Calculated properties

* SnSiGe2 (I-42d), (110) surface, 6.2 Å film, hydrogen-capped: HSE06@PBE calculated band gap 1.96 eV
* zinc-blende copper(I) chloride, (110) slab, 5.6 Å film: DFT-PBE calculated band gap 1.77 eV; vs experiment: bulk CuCl (zincblende, F-43m): band gap 3.43 eV (4.2 K, direct)
* orthorhombic KCuS2 (Cmcm), (100) slab, 10.8 Å film: PBEsol+D3(BJ) calculated band gap 0.26 eV
* monoclinic WMo2S6 (Cm), nanosheet, 1 layer: optB88-vdW calculated band gap 1.72 eV